Simulation summary

OH-terminated amorphous HfO2 (6.7 OH nm⁻²), reaction O-H* + Hf(NEtMe)4 → O-Hf(NEtMe)3* + HNEtMe (Hf(NEtMe)4 = tetrakis(ethylmethylamido)hafnium) at a full inhibitor layer of butanethiol (bound by BuSH + OH* → C4H9S* + H2O; 3.3 per nm²), lateral cell area: 1.19 nm² by optB88-vdW//r2SCAN+rVV10 (remark: not checked against measurements; from a constrained structure, not a true saddle; one patch of a glass that a learned potential made) => transition-state energy relative to the separated reactants 0.30 eV, reaction barrier from the adsorbed state 1.49 eV, increase in TS energy caused by the inhibitor, relative to the uninhibited surface, each at its best site 2.48 eV
a-Si3N4 surface bearing 4.3 NH2 groups and 4.3 NH groups per nm², reaction [C5H9O2]* + Ru(EtCp)2 → EtCp* + [C5H9O2]Ru(EtCp) (Ru(EtCp)2 = bis(ethylcyclopentadienyl)ruthenium) at a full inhibitor layer of pivalic acid (bound by tBuCOOH + NH2* → C5H9O2* + NH3; 3.4 per nm²), less one molecule per cell,, lateral cell area: 1.16 nm² by ωB97M-V//r2SCAN+rVV10 (remark: not checked against measurements; from a constrained structure, not a true saddle; its edge-sharing tetrahedra may be unusually reactive; one patch of a glass that a learned potential made; the slab has a lower form) => transition-state energy relative to the separated reactants 5.45 eV, reaction barrier from the adsorbed state 6.47 eV
hydroxylated ZrO2(-111) in the monoclinic phase, with 4.5 bridging OH/nm², reaction O-H* + HfCp(OMe)3 → O-Hf(OMe)3* + CpH (HfCp(OMe)3 = (cyclopentadienyl)trimethoxohafnium), lateral cell area: 1.33 nm² by optB88-vdW//r2SCAN+rVV10 (remark: r2SCAN+rVV10 missed its lab check on barriers) => transition-state energy relative to the separated reactants -2.58 eV
bare TiN(100), reaction [C4H10O3Si]H* + MoCl5 → [C4H10O3Si]MoCl4* + HCl at a full inhibitor layer of butyltrihydroxysilane (bound by Si(nBu)(OH)3 → SiC4H11O3* + ½ H2; 5.6 per nm²), less one molecule per cell,, 1.78 nm² cell by rev-vdW-DF2//r2SCAN+rVV10 (remark: not checked against measurements) => transition-state energy relative to the separated reactants 0.76 eV, adsorbed-product state energy with respect to the isolated reactants 0.32 eV, overall energy change of reaction from isolated reactants to isolated products 0.66 eV
amorphous Al2O3 with 7.2 OH per nm², carrying the product of O-H* + Ru(EtCp)2 → O-Ru(EtCp)* + EtCpH, reaction Ru(EtCp)* + H2 → RuH(EtCp)* + H* (with that H on an atom that held the fragment), 1.11 nm² cell by rev-vdW-DF2//r2SCAN+rVV10 (remark: not checked against measurements; one patch of a glass that a learned potential made; the slab has a lower form) => transition-state energy relative to the separated reactants 0.61 eV, adsorbed-product state energy with respect to the isolated reactants 0.19 eV
amorphous SiO2 with 4.1 OH per nm², reaction Ru(tmm)(CO)3 → Ru(tmm)(CO)2* + CO (Ru(tmm)(CO)3 = tricarbonyl(trimethylenemethane)ruthenium) at a full inhibitor layer of HCOOH (bound by HCOOH + OH* → CHO2* + H2O; 4.1 per nm²), less one molecule per cell,, 1.45 nm² cell by optB88-vdW//r2SCAN+rVV10 (remark: not checked against measurements; one patch of a glass that a learned potential made; the slab has a lower form) => transition-state energy relative to the separated reactants 1.10 eV, reaction barrier from the adsorbed state 1.84 eV, increase in TS energy caused by the inhibitor, relative to the uninhibited surface, each at its best site 0.40 eV, adsorbed-product state energy with respect to the isolated reactants 0.93 eV, overall energy change of reaction from isolated reactants to isolated products 1.17 eV
clean tungsten (110) surface, reaction Hf(MeCp)2Me(OMe) → Hf(MeCp)2(OMe)* + Me* (Hf(MeCp)2Me(OMe) = methoxo(methyl)bis(methylcyclopentadienyl)hafnium) at a full inhibitor layer of butylphosphonic acid (bound by BuPO3H2 → PC4H10O3* + ½ H2; 5.4 per nm²), less one molecule per cell,, lateral cell area: 1.48 nm² by optB88-vdW//r2SCAN+rVV10 (remark: not checked against measurements; from a constrained structure, not a true saddle; the inhibitors move aside, over an unknown barrier; the reference layer relaxed to a lower form) => transition-state energy relative to the separated reactants 5.79 eV, reaction barrier from the adsorbed state 6.66 eV, increase in TS energy caused by the inhibitor, relative to the uninhibited surface, each at its best site 8.21 eV
clean molybdenum (110) surface, reaction Mo(PhEt)2 → Mo(PhEt)* + PhEt* (Mo(PhEt)2 = bis(ethylbenzene)molybdenum) at a full inhibitor layer of butanethiol (bound by BuSH → C4H9S* + ½ H2; 5.9 per nm²), less one molecule per cell,, lateral cell area: 1.54 nm² by r2SCAN+rVV10 (remark: not checked against measurements; a structure isn't fully relaxed; from a constrained structure, not a true saddle; the inhibitors move aside, over an unknown barrier) => transition-state energy relative to the separated reactants 8.10 eV, increase in TS energy caused by the inhibitor, relative to the uninhibited surface, each at its best site 11.36 eV
bare Ru(0001), reaction C2H5O* + H2O → EtOH + OH* at a full inhibitor layer of ethanol (bound by EtOH → C2H5O* + ½ H2; 5.7 per nm²), 1.57 nm² cell by rev-vdW-DF2//r2SCAN+rVV10 (remark: r2SCAN+rVV10 missed its lab check on layers' densities and losses; a barrierless path may exist) => transition-state energy relative to the separated reactants -0.27 eV
clean copper (111) surface, reaction Ru(dmbd)(CO)3 → Ru(dmbd)(CO)2* + CO* (Ru(dmbd)(CO)3 = tricarbonyl(2,3-dimethylbutadiene)ruthenium) at a full inhibitor layer of pyridine (bound by pyridine → C5H4N* + ½ H2; 4.7 per nm²), lateral cell area: 1.48 nm² by rev-vdW-DF2//r2SCAN+rVV10 (remark: not checked against measurements; from a constrained structure, not a true saddle) => transition-state energy relative to the separated reactants 3.05 eV, reaction barrier from the adsorbed state 3.50 eV
P-doped silica glass (PSG, atomic P/Si = 1/8, Si32P4O74 supercell), reaction P-O + HCl → P-Cl + H-O of one molecule with one P-O bond, single representative site, bond length 1.57 Å, bond angle 134° at the leaving O, nearest neighbors 4 O for the attacked P and 1 P and 1 Si for the leaving O by r2SCAN+rVV10 (remark: barely checked against measurements; the glass is a bond-switching model; probably about 0.2 eV too low, to judge by coupled cluster on molecules) => ΔE‡ (relative to the separated gas molecule and glass) 2.15 eV, barrier height from the molecule's lowest-energy configuration adjacent to the bond 2.59 eV
carbon-doped oxide (SiCOH) with one CH3 for every three Si (amorphous Si30C10O55H30 model), reaction Si-O + H2 → Si-H + H-O of one molecule with one Si-O bond, averaged over 3 representative bonds by r2SCAN on r2SCAN+rVV10 geometries (remark: barely checked against measurements; the glass is a bond-switching model; probably about 0.2 eV too low, to judge by coupled cluster on molecules) => ΔE‡ (relative to the separated gas molecule and glass) 2.73 eV, barrier height from the molecule's lowest-energy configuration adjacent to the bond 2.75 eV